At the HSE06 level, Eu2OI2 (Ibam, no. 72) shows a calculated direct band gap of 1.60 eV.

According to HSE06, HgBeSe2 (I-42d, no. 122) has a calculated direct band gap of 1.86 eV, a calculated Eg (with SOC) of 1.76 eV and a calculated direct band gap with SOC of 1.76 eV.

At the r²SCAN+rVV10 level, BSeF (R3m, no. 160) shows a calculated direct band gap of 4.43 eV.

At the r²SCAN+rVV10 level, C3H6BrLiN2 (P2_1/c, no. 14) shows a calculated direct band gap of 4.90 eV.

At the HSE06 level, Cs3NaTh2S6 (C2/m) shows a calculated direct band gap of 3.73 eV, a calculated Eg (with SOC) of 3.65 eV and a calculated direct band gap with SOC of 3.70 eV.

According to HSE06, CaCu2S2 (P-3m1, no. 164) has a calculated direct band gap of 2.42 eV and a calculated Eg (with SOC) of 2.41 eV.

According to HSE06, Sr3Ga10GeO20 (C2/m) has a calculated direct band gap of 4.58 eV and a calculated Eg (with SOC) of 4.55 eV.

At the r2SCAN level, Cs2PuTa3O12 (R-3m, no. 166) shows a calculated direct band gap of 1.46 eV and a calculated Eg (with SOC) of 1.21 eV.